Simulation summary

DFT (r2SCAN) gives S1 Ti2 Zr1 in No. 63 a G-modulus of 86.0 GPa, an E-modulus of 216 GPa, a Poisson's ratio ν of 0.25, a theoretical density of 5.56 g cm⁻³, a hydrostatic bulk modulus of 145 GPa and a Ranganathan–Ostoja-Starzewski anisotropy index of 0.11.
DFT (r2SCAN) gives Cu1 Ge1 Pd1 Rh1 in No. 216 a lightness (L*) of 77, a color coordinate a* of -2, a b* (CIELAB color) of 11 and a CIELAB chroma C* of 11.
r2SCAN+rVV10 predicts that Gd1 K1 Se1 Te1 in No. 160 has a separation of the two highest valence bands in the VBM spin channel of 0.00 eV.
r2SCAN+rVV10 predicts that Ag1 Ca1 Se1 Te2 Y1 in No. 63 has a formation energy of -1.45 eV/atom.